an O vacancy near the interface of orthorhombic Hf0.5Zr0.5O2(100) on amorphous Al2O3, 1.0 Å into the amorphous Al2O3 from interface 2, at a site bonded to 2 Al + 1 Zr by HSE06 hybrid DFT (remark: one site in one model; a lower structure may be missing; this method missed its lab check) => vertical charge transition level (+2 → +1, at the charge-+2 geometry) above the valence band edge of orthorhombic Hf0.5Zr0.5O2 4.89 eV, relaxation energy after the vertical transition from charge +2 to +1 1.51 eV, vertical charge transition level (+1 → +2, at the charge-+1 geometry) above the valence band edge of orthorhombic Hf0.5Zr0.5O2 1.77 eV, relaxation energy after the vertical transition from charge +1 to +2 1.61 eV, configuration coordinate displacement ΔQ for the +2/+1 transition 3.7 amu^½ Å
interstitial O near the interface of orthorhombic Hf0.5Zr0.5O2(100) on amorphous SiO2, 0.2 Å into the orthorhombic Hf0.5Zr0.5O2 from interface 1, bonded to 1 Hf + 2 Zr at charge +1, bonded to 1 Hf + 2 Zr at charge -2 by HSE06 hybrid DFT (remark: one site in one model; the defect moves or rebonds away from this site; this method missed its lab check; includes rebonding) => vertical charge transition level (+1 → 0, at the charge-+1 geometry) above the valence band edge of orthorhombic Hf0.5Zr0.5O2 3.69 eV, relaxation energy after the vertical transition from charge +1 to 0 1.89 eV, configuration coordinate displacement ΔQ for the +1/0 transition 7.4 amu^½ Å